crystal & case & functional & remark & Q_Bader of Cl (ground state) [e] & Bader charge of Cl with the core hole (hole charge included) [e] & adsorbate Bader electron gain in the core-hole state (overstates charge transfer) & range of initial-state Cl 2p3/2 core-level shifts among like atoms (max − min) [eV] \\
\hline
hydroxylated (001) surface of monoclinic HfO₂ with 7.6 bridging OH groups per nm² & Cl atom (in Cl2HHfO; bonded to Hf; one of 2 alike) of the adsorbed product of the step O-HfCl3* + H2O → O-HfCl2(OH)* + HCl (earlier: HfCl4 binds at O-H and loses Cl as HCl), adsorbed at an areal density of 0.95/nm² & r2SCAN on r2SCAN+rVV10 geometries & the product may have lower forms & -0.69 & 0.06 & 0.19 & 0.07 \\